Computed values

an Y2NiGe(010) slab (space group P2_1/m) (film thickness 6.1 Å) was studied in r2SCAN+rVV10, where its work function φ equals 3.37 eV.

MnNi2S6 (space group C2/m) was studied in HISS, where its total magnetic moment per atom equals 0.33 μ_B/atom.